harmonic transition-state theory on r2SCAN+rVV10//rev-vdW-DF2 run on CHOH(ads) → CH(ads) + OH(ads) on Mo(321) (remark: the same calculation in rev-vdW-DF2 missed its lab check on barriers) finished: 200 °C forward rate constant, log10(k/s⁻¹) = 12.0, 300 °C forward rate constant, log10(k/s⁻¹) = 12.3, 400 °C forward rate constant, log10(k/s⁻¹) = 12.5, base-10 logarithm of the per-site reverse rate constant in s⁻¹ at 300 °C and unit coverages = -11.2
harmonic transition-state theory on RPBE//rev-vdW-DF2 run on the reaction chd* → cyclo[CH2CHCHCHCHCH]* + H* on Al-terminated RuAl(100), chd: 1,3-cyclohexadiene (remark: the program warned about an electronic state) finished: 200 °C forward rate constant, log10(k/s⁻¹) = 2.9, 300 °C forward rate constant, log10(k/s⁻¹) = 4.8, 400 °C forward rate constant, log10(k/s⁻¹) = 6.1, base-10 logarithm of the per-site reverse rate constant in s⁻¹ at 300 °C and unit coverages = 4.9, log10 of the probability of reaction per surface impingement from the gas at 300 °C = -7.4
harmonic transition-state theory on RPBE//rev-vdW-DF2 run on *RhCl₃ + *H → *RhCl₂ + *HCl on Rh(111) (remark: only an estimate, as no saddle converged) finished: log10 of the site-normalized forward rate constant in s⁻¹ at unit coverages, 200 °C = 3.2, log10 of the site-normalized forward rate constant in s⁻¹ at unit coverages, 300 °C = 5.1, log10 of the site-normalized forward rate constant in s⁻¹ at unit coverages, 400 °C = 6.5, base-10 logarithm of the per-site reverse rate constant in s⁻¹ at 300 °C and unit coverages = 12.9
harmonic transition-state theory on r2SCAN+rVV10//rev-vdW-DF2 run on formation of 2 OH* from H₂O* and O* on the Al/Ir-terminated (110) facet of IrAl (remark: the same calculation in rev-vdW-DF2 missed its lab check on barriers) finished: log10 of the site-normalized forward rate constant in s⁻¹ at unit coverages, 200 °C = 9.1, log10 of the site-normalized forward rate constant in s⁻¹ at unit coverages, 300 °C = 9.5, log10 of the site-normalized forward rate constant in s⁻¹ at unit coverages, 400 °C = 9.8, base-10 logarithm of the per-site reverse rate constant in s⁻¹ at 300 °C and unit coverages = 7.4
harmonic transition-state theory on r2SCAN+rVV10//rev-vdW-DF2 run on CH₃NH* dissociation to CH₃N* + H* on the NiAl(110) surface exposing both Al and Ni (remark: the same calculation in rev-vdW-DF2 missed its lab check on barriers) finished: 200 °C forward rate constant, log10(k/s⁻¹) = 6.6, 300 °C forward rate constant, log10(k/s⁻¹) = 7.8, 400 °C forward rate constant, log10(k/s⁻¹) = 8.7, base-10 logarithm of the per-site reverse rate constant in s⁻¹ at 300 °C and unit coverages = 3.5
harmonic transition-state theory on rev-vdW-DF2 run on CHCHCHCHCH(a) → CHCHCHCCH(a) + H(a) on the Si-terminated (101̄2) face of TaSi₂ (remark: this method missed its lab check on barriers; the surface itself rearranges) finished: 200 °C forward rate constant, log10(k/s⁻¹) = 6.1, 300 °C forward rate constant, log10(k/s⁻¹) = 7.4, 400 °C forward rate constant, log10(k/s⁻¹) = 8.3, base-10 logarithm of the per-site reverse rate constant in s⁻¹ at 300 °C and unit coverages = 5.8
harmonic transition-state theory on rev-vdW-DF2 run on splitting of chemisorbed CH₃NCH into adsorbed CH₂NCH and a hydrogen adatom on Al-terminated θ-CuAl₂(001) (remark: this method missed its lab check on barriers) finished: 200 °C forward rate constant, log10(k/s⁻¹) = 4.0, 300 °C forward rate constant, log10(k/s⁻¹) = 5.4, 400 °C forward rate constant, log10(k/s⁻¹) = 6.4, base-10 logarithm of the per-site reverse rate constant in s⁻¹ at 300 °C and unit coverages = 8.2
harmonic transition-state theory on r2SCAN+rVV10//rev-vdW-DF2 run on CH₃NC(CH₃)(O)NCH₃* → Me-amd* + O* on the Ru(0001) surface, Me-amd: N,N'-dimethylacetamidinate (remark: the same calculation in rev-vdW-DF2 missed its lab check on barriers) finished: 200 °C forward rate constant, log10(k/s⁻¹) = 8.7, 300 °C forward rate constant, log10(k/s⁻¹) = 9.5, 400 °C forward rate constant, log10(k/s⁻¹) = 10.1, base-10 logarithm of the per-site reverse rate constant in s⁻¹ at 300 °C and unit coverages = -3.6
harmonic transition-state theory on r2SCAN+rVV10//rev-vdW-DF2 run on surface reaction Cu(C₂H₅)_ads → Cu(C₂H₄)_ads + H_ads on single-crystal Cu(111) (remark: the same calculation in rev-vdW-DF2 missed its lab check on barriers; the barrier may be too low, as DFT didn't follow the whole path) finished: 200 °C forward rate constant, log10(k/s⁻¹) = 5.8, 300 °C forward rate constant, log10(k/s⁻¹) = 7.0, 400 °C forward rate constant, log10(k/s⁻¹) = 7.9, base-10 logarithm of the per-site reverse rate constant in s⁻¹ at 300 °C and unit coverages = 3.6
harmonic transition-state theory on r2SCAN+rVV10//rev-vdW-DF2 run on HCHO(ads) → HCO(ads) + H(ads) on Si-terminated tetragonal WSi₂(112) (remark: the same calculation in rev-vdW-DF2 missed its lab check on barriers) finished: 200 °C forward rate constant, log10(k/s⁻¹) = 1.6, 300 °C forward rate constant, log10(k/s⁻¹) = 3.6, 400 °C forward rate constant, log10(k/s⁻¹) = 5.0, base-10 logarithm of the per-site reverse rate constant in s⁻¹ at 300 °C and unit coverages = 4.3, log10 of the probability of reaction per surface impingement from the gas at 300 °C = 0.0
harmonic transition-state theory on optB88-vdW//rev-vdW-DF2 run on reaction Ir(EtCp)(cod)* + O* → Ir(cyclo[CCH2CH2CHCHCH2CH2CH])(EtCp)* + OH* on Ir(111), cod: 1,5-cyclooctadiene (remark: the same calculation in rev-vdW-DF2 missed its lab check on barriers; a lower path, on which other bonds change too, may exist) finished: log10 of the site-normalized forward rate constant in s⁻¹ at unit coverages, 200 °C = 3.8, log10 of the site-normalized forward rate constant in s⁻¹ at unit coverages, 300 °C = 5.4, log10 of the site-normalized forward rate constant in s⁻¹ at unit coverages, 400 °C = 6.5, base-10 logarithm of the per-site reverse rate constant in s⁻¹ at 300 °C and unit coverages = -12.4
harmonic transition-state theory on r2SCAN+rVV10//rev-vdW-DF2 run on surface reaction WO₂Br₂_ads → WOBr₂_ads + O_ads on single-crystal W(110) (remark: the same calculation in rev-vdW-DF2 missed its lab check on barriers; a bond is so stretched that an adsorbate may be little more than its pieces; the barrier may be far too high, as the path may not begin at the reactant's lowest pose; no saddle, as the path falls straight to the products; further bonds break past the saddle) finished: 200 °C forward rate constant, log10(k/s⁻¹) = 7.2, 300 °C forward rate constant, log10(k/s⁻¹) = 8.2, 400 °C forward rate constant, log10(k/s⁻¹) = 8.8
harmonic transition-state theory on optB88-vdW//rev-vdW-DF2 run on dissociation step Mo(OH)Cl₄(a) → MoCl₄(a) + OH(a) on the Si-terminated (101̄1) slab of hexagonal MoSi₂ (remark: the same calculation in rev-vdW-DF2 missed its lab check on barriers; the surface itself rearranges) finished: 200 °C forward rate constant, log10(k/s⁻¹) = 6.2, 300 °C forward rate constant, log10(k/s⁻¹) = 7.6, 400 °C forward rate constant, log10(k/s⁻¹) = 8.5, base-10 logarithm of the per-site reverse rate constant in s⁻¹ at 300 °C and unit coverages = 5.9
harmonic transition-state theory on r2SCAN+rVV10//rev-vdW-DF2 run on the reaction Ni(iPr-amd)2* → Ni(iPr-amd)* + iPr-amd* on Si-terminated NiSi2(111), iPr-amd: N,N'-diisopropylacetamidinate (remark: the same calculation in rev-vdW-DF2 missed its lab check on barriers; the path may rise further; only an estimate, as no saddle converged) finished: 200 °C forward rate constant, log10(k/s⁻¹) = -6.9, 300 °C forward rate constant, log10(k/s⁻¹) = -3.4, 400 °C forward rate constant, log10(k/s⁻¹) = -0.9, base-10 logarithm of the per-site reverse rate constant in s⁻¹ at 300 °C and unit coverages = -21.5, log10 of the probability of reaction per surface impingement from the gas at 300 °C = 0.0
harmonic transition-state theory on r2SCAN+rVV10//rev-vdW-DF2 run on the reaction NH3* + Cl* → NH2* + HCl* on Si-terminated HfSi(210) (axes b < c < a) (remark: the same calculation in rev-vdW-DF2 missed its lab check on barriers; freeing the products takes more than this barrier; a reactant or product has no intact minimum) finished: log10 of the site-normalized forward rate constant in s⁻¹ at unit coverages, 200 °C = -8.2, log10 of the site-normalized forward rate constant in s⁻¹ at unit coverages, 300 °C = -4.4, log10 of the site-normalized forward rate constant in s⁻¹ at unit coverages, 400 °C = -1.6
harmonic transition-state theory on optB88-vdW//rev-vdW-DF2 run on surface reaction CHCHC_ads → CHC_ads + CH_ads at the Hf/N-terminated (100) surface of HfN (remark: the same calculation in rev-vdW-DF2 missed its lab check on barriers; the program warned about an electronic state) finished: 200 °C forward rate constant, log10(k/s⁻¹) = -5.3, 300 °C forward rate constant, log10(k/s⁻¹) = -2.0, 400 °C forward rate constant, log10(k/s⁻¹) = 0.3, base-10 logarithm of the per-site reverse rate constant in s⁻¹ at 300 °C and unit coverages = 4.2
harmonic transition-state theory on RPBE//rev-vdW-DF2 run on AlClI₂* dissociation to AlClI* + I* on the CoAl(110) surface exposing both Al and Co (remark: an adsorbate has partly split) finished: 200 °C forward rate constant, log10(k/s⁻¹) = 11.2, 300 °C forward rate constant, log10(k/s⁻¹) = 11.4, 400 °C forward rate constant, log10(k/s⁻¹) = 11.6
harmonic transition-state theory on r2SCAN+rVV10//rev-vdW-DF2 run on surface reaction Ta(CH₃)F₄* + H* → TaF₄* + CH₄* on the Al-terminated Al₃Ta(110) surface (remark: the same calculation in rev-vdW-DF2 missed its lab check on barriers; a lower minimum lies just before the saddle) finished: log10 of the site-normalized forward rate constant in s⁻¹ at unit coverages, 200 °C = 7.1, log10 of the site-normalized forward rate constant in s⁻¹ at unit coverages, 300 °C = 8.1, log10 of the site-normalized forward rate constant in s⁻¹ at unit coverages, 400 °C = 8.8
harmonic transition-state theory on RPBE//rev-vdW-DF2 run on BO(ads) → B(ads) + O(ads) on RuSi(110) (CsCl type, Ru/Si termination) (remark: the surface itself rearranges) finished: 200 °C forward rate constant, log10(k/s⁻¹) = -15.9, 300 °C forward rate constant, log10(k/s⁻¹) = -11.1, 400 °C forward rate constant, log10(k/s⁻¹) = -7.7, base-10 logarithm of the per-site reverse rate constant in s⁻¹ at 300 °C and unit coverages = 4.9
harmonic transition-state theory on optB88-vdW//rev-vdW-DF2 run on the reaction CHNH2* → CNH2* + H* on Al/Rh-terminated RhAl(110) (remark: the same calculation in rev-vdW-DF2 missed its lab check on barriers) finished: 200 °C forward rate constant, log10(k/s⁻¹) = 5.9, 300 °C forward rate constant, log10(k/s⁻¹) = 7.1, 400 °C forward rate constant, log10(k/s⁻¹) = 8.0, base-10 logarithm of the per-site reverse rate constant in s⁻¹ at 300 °C and unit coverages = 5.0
harmonic transition-state theory on r2SCAN+rVV10//rev-vdW-DF2 run on CH₂NH₂* dissociation to CHNH₂* + H* on the CoSi₂(110) surface exposing both Co and Si (remark: the same calculation in rev-vdW-DF2 missed its lab check on barriers) finished: 200 °C forward rate constant, log10(k/s⁻¹) = 3.3, 300 °C forward rate constant, log10(k/s⁻¹) = 5.0, 400 °C forward rate constant, log10(k/s⁻¹) = 6.2, base-10 logarithm of the per-site reverse rate constant in s⁻¹ at 300 °C and unit coverages = 5.9
harmonic transition-state theory on rev-vdW-DF2 run on surface reaction CHCO_ads → CHC_ads + O_ads on single-crystal Pt(111) (remark: this method missed its lab check on barriers) finished: 200 °C forward rate constant, log10(k/s⁻¹) = -16.9, 300 °C forward rate constant, log10(k/s⁻¹) = -11.7, 400 °C forward rate constant, log10(k/s⁻¹) = -8.1, base-10 logarithm of the per-site reverse rate constant in s⁻¹ at 300 °C and unit coverages = 1.9
harmonic transition-state theory on optB88-vdW//rev-vdW-DF2 run on NH₃(a) + O(a) → NH₂(a) + OH(a) on an ε-TaN(101̄1) slab terminated by N atoms (remark: the same calculation in rev-vdW-DF2 missed its lab check on barriers) finished: log10 of the site-normalized forward rate constant in s⁻¹ at unit coverages, 200 °C = 4.1, log10 of the site-normalized forward rate constant in s⁻¹ at unit coverages, 300 °C = 5.5, log10 of the site-normalized forward rate constant in s⁻¹ at unit coverages, 400 °C = 6.5, base-10 logarithm of the per-site reverse rate constant in s⁻¹ at 300 °C and unit coverages = 5.1
harmonic transition-state theory on r2SCAN+rVV10//rev-vdW-DF2 run on CNH(a) → CN(a) + H(a) on the Si-terminated (101̄2) face of NbSi₂ (remark: the same calculation in rev-vdW-DF2 missed its lab check on barriers; the surface itself rearranges) finished: 200 °C forward rate constant, log10(k/s⁻¹) = 0.0, 300 °C forward rate constant, log10(k/s⁻¹) = 2.5, 400 °C forward rate constant, log10(k/s⁻¹) = 4.2, base-10 logarithm of the per-site reverse rate constant in s⁻¹ at 300 °C and unit coverages = 3.1